Computed values

formula	space group	system	functional	remark	formation energy [eV]
InGaAlSb3	P3m1	neutral Sb vacancy (next to 1 Al and 3 In), 24-atom cell, from the pure elements	PET-OMat-S (machine-learned potential)	-	1.99
Ga<sub>5</sub>InP<sub>6</sub>	P3m1	point defect P<sub>Ga</sub><sup>0</sup> (site 4 of 5), supercell size: 36 atoms, reference: pure elements	PET-OMat-S+D3(BJ) (machine-learned potential)	-	2.51
GaCaGe	P6<sub>3</sub>/mmc	point defect v<sub>Ge</sub><sup>0</sup>, supercell size: 36 atoms, reference: pure elements	PET-OMAD-S (machine-learned potential)	-	1.51
SnSi<sub>3</sub>	R3	point defect v<sub>Sn</sub><sup>0</sup> (site 3 of 3), Si-rich case, periodic cell with 24 atoms	LDA	-	3.08
α-Ge<sub>3</sub>N<sub>4</sub>	-	point defect v<sub>Ge</sub><sup>0</sup> (site 1 of 2), N-rich case, periodic cell with 28 atoms	PBEsol	-	9.21
hexagonal antiperovskite Ba<sub>3</sub>LiN	-	point defect v<sub>Li</sub><sup>0</sup>, supercell size: 30 atoms, reference: pure elements	r2SCAN	-	0.36
InTe	P6<sub>3</sub>/mmc	point defect v<sub>Te</sub><sup>0</sup>, Te-rich case, periodic cell with 32 atoms	PBE+D3	doubtful: it includes the strain energy of another functional's geometry	2.07
MoWSTe<sub>3</sub>	P3m1	point defect v<sub>Te</sub><sup>0</sup> (site 2 of 3), supercell size: 24 atoms, reference: pure elements	MACE-MPA-0 (machine-learned potential)	doubtful: it includes the strain energy of another functional's geometry	1.86